DFT results

Formula & Space group & Case & Theory & Remark & Result & observed \\
\hline
cubic SrBaSi & F-43m & - & MS-B86bl & doubtful & hole effective mass m_h* harmonically averaged over directions 0.692 m0 & - \\
monoclinic Bi5SbS4Te5 & Cm & atomically thin sheet, number of layers: 1 & LDA & - & hole effective mass m_h* harmonically averaged over directions 1.124 m0 & - \\
monoclinic W2S3Se & Cm & atomically thin sheet, number of layers: 1 & rev-vdW-DF2 & - & hole effective mass m_h* harmonically averaged over directions 0.442 m0 & - \\
orthorhombic Ag2SrGeS4 & I222 & - & LDA & doubtful: the gap is so narrow that the bands may be inverted & hole effective mass m_h* harmonically averaged over directions 0.416 m0 & - \\
AgGaOS & P21/c & - & HLE17 & - & hole effective mass m_h* harmonically averaged over directions 1.882 m0 & - \\
monoclinic Rh2Au2Ge2Se7S & Cm & - & r²SCAN & doubtful: the gap is so narrow that the bands may be inverted & hole effective mass m_h* harmonically averaged over directions 0.623 m0 & - \\
monoclinic VAgF6 & C2/m & - & HSE06 & doubtful & hole effective mass m_h* harmonically averaged over directions 1.610 m0 & - \\
orthorhombic Cu2SiSeTe2 & Cmc2_1 & - & r²SCAN & - & hole effective mass m_h* harmonically averaged over directions 0.520 m0 & - \\
monoclinic Al8N4AsP3 & Cm & - & r²SCAN & doubtful & hole effective mass m_h* harmonically averaged over directions 0.368 m0 & - \\
trigonal ZnMgSrSb2O8 & P3 & - & HSE06 & doubtful & hole effective mass m_h* harmonically averaged over directions 6.147 m0 & - \\
monoclinic HfSSe & C2/c & - & rMS-RPBEl & - & hole effective mass m_h* harmonically averaged over directions 0.324 m0 & - \\
monoclinic Ti5Hf7N16 & Pm & - & v2-sregTM & - & hole effective mass m_h* harmonically averaged over directions 0.757 m0 & - \\
triclinic CdZn3Hg2S2Se4 & P1 & - & r²SCAN & - & hole effective mass m_h* harmonically averaged over directions 0.229 m0; Hill shear modulus 21.62 GPa; E_Hill 57.94 GPa; energy relative to the composition-weighted average of HgZn2SSe2 and HgCd2SSe2 in their Cm forms 2.474 meV per atom; Poisson's ratio (Voigt–Reuss–Hill average) 0.340; longitudinal acoustic velocity (polycrystalline average) 3.815 km/s & - \\
monoclinic Sn3GeSSe7 & Cm & atomically thin sheet, 2L & r²SCAN & - & hole effective mass m_h* harmonically averaged over directions 0.332 m0 & - \\
orthorhombic copper germanium selenide & Cmc2_1 & - & AK13 & - & hole effective mass m_h* harmonically averaged over directions 0.580 m0 & Cu2GeSe3 (Imm2): hole mass 0.4 m_e \\
orthorhombic Ti2F3I3 & Amm2 & - & r²SCAN+D3(BJ) & doubtful & hole effective mass m_h* harmonically averaged over directions 1.930 m0 & - \\
monoclinic HgAg2SiS3Se & Cm & - & PBEsol & - & hole effective mass m_h* harmonically averaged over directions 0.917 m0; Hill shear modulus 16.70 GPa; E_Hill 45.73 GPa; Poisson's ratio (Voigt–Reuss–Hill average) 0.369; longitudinal acoustic velocity (polycrystalline average) 3.747 km/s & - \\
Sr4PbS5 & I4/mmm & - & GAM & - & hole effective mass m_h* harmonically averaged over directions 0.312 m0 & - \\
monoclinic LuClBr2 & C2/m & - & r²SCAN+D3(BJ) & - & hole effective mass m_h* harmonically averaged over directions 1.316 m0; Hill shear modulus 6.17 GPa; E_Hill 15.88 GPa; Poisson's ratio (Voigt–Reuss–Hill average) 0.288 & - \\
NaLiBeGeSe4 & I-4 & - & PBEsol & - & hole effective mass m_h* harmonically averaged over directions 0.636 m0; Hill shear modulus 13.60 GPa; E_Hill 36.27 GPa; elastic modulus C11 69.77 GPa; elastic modulus C12 27.74 GPa; elastic modulus C13 31.61 GPa & - \\
cubic KCsSiH6 & F-43m & - & LDA & - & hole effective mass m_h* harmonically averaged over directions 1.401 m0 & - \\
rhombohedral BiSrO3 & R3 & - & PBEsol+D3(BJ) & doubtful & hole effective mass m_h* harmonically averaged over directions 5.127 m0 & - \\
orthorhombic perovskite magnesium metatitanate & Pnma & - & HSE06 & - & hole effective mass m_h* harmonically averaged over directions 0.721 m0 & - \\
rhombohedral Zn2Cd2MgSe5 & R3m & - & r²SCAN+D3(BJ)-ATM & - & hole effective mass m_h* harmonically averaged over directions 0.392 m0 & - \\